Computed values

Cs2AgNbSe4 [Fddd, orthorhombic], W_Nb, on 1 of 4 sublattice sites by revM06 => total magnetization of the cell 1 μ_B
Mg4La2PtAg [Amm2, orthorhombic], (0 1 0) face, 8.8 Å slab by DFT (r2SCAN) => work function Φ 3.2 eV